## Co5Ni2Ga (Amm2)
r²SCAN results
net magnetization: 1.21 μB/atom

## UFe2Ni (P4/mmm)
r²SCAN results
net magnetization: 0.40 μB/atom

## AlFeMn2 (P4mm, no. 99)
r²SCAN results
net magnetization: 0.78 μB/atom

## C32H26CuN8O10 (P-1)
r2SCAN+rVV10 results
net magnetization: 0.01 μB/atom

## C22H34Co2N2O20 (P-1, no. 2)
r2SCAN+rVV10 results
net magnetization: 0.04 μB/atom

## MnCeCsO3 (Cmcm, no. 63)
r2SCAN+U results
net magnetization: 0.00 μB/atom

## Au3Na4CsF12 (Im-3, no. 204)
r²SCAN results
net magnetization: 0.10 μB/atom

## AmCaBa2O6 (P21/c, no. 14)
r²SCAN results
net magnetization: 0.30 μB/atom

## ordered Rb0.5Li0.5FeCl3 (P1, no. 1)
r2SCAN+U+rVV10 results
net magnetization: 0.00 μB/atom

## Pt4RhNi5 (P4/mmm, no. 123)
r²SCAN results
net magnetization: 0.70 μB/atom

## Zn3Pt12Ni (P4/mmm, no. 123)
r²SCAN results
net magnetization: 0.00 μB/atom

## RhCrAs (P-62m, no. 189)
r²SCAN results
net magnetization: 0.00 μB/atom

## Zr10FeSb5 (I422)
r²SCAN results
net magnetization: 0.00 μB/atom

## Ti6RhIr5 (C2/m)
r²SCAN results
net magnetization: 0.00 μB/atom

## RuCu2Ac3O9 (C2/m, no. 12)
r²SCAN results
net magnetization: 0.00 μB/atom

## Pd2RhLa8 (C2/m, no. 12)
r²SCAN results
net magnetization: 0.06 μB/atom

## Cr2BiGeO8 (Cmmm, no. 65)
r2SCAN+U results
net magnetization: 0.42 μB/atom

## Cu4PdMn (C2/m, no. 12)
r²SCAN results
net magnetization: 0.74 μB/atom

## Ga3MnZr4 (Pmm2, no. 25)
r²SCAN results
net magnetization: 0.00 μB/atom

## VSnSbO6 (P42nm, no. 102)
r2SCAN+U results
net magnetization: 0.00 μB/atom

## In4PtSc5 (P4/mmm, no. 123)
r²SCAN results
net magnetization: 0.03 μB/atom

## Al3MnHf2 (R-3m, no. 166)
r²SCAN results
net magnetization: 0.00 μB/atom

## Mn2Na2Si2O7 (P21/c, no. 14)
r2SCAN+U results
net magnetization: 0.00 μB/atom

## Rh2Ni3Se8 (C2/m, no. 12)
r²SCAN results
net magnetization: 0.00 μB/atom